Calculated properties

hybrid DFT (HSE06) run on Cu1 Rh2 Zr1 (space group Fm-3m, no. 225), neutral Zr antisite on the Cu site (Zr(Cu)), supercell size: 32 atoms finished: DOS within ~0.4 eV of E_F = 0.295 states/eV per atom
DFT (r2SCAN) run on Cr1 Rh1 (space group P4/mmm, no. 123), Co atom occupying a Rh lattice site (Co(Rh)), 1 out of 16 finished: DOS within ~0.4 eV of E_F = 0.962 states/eV per atom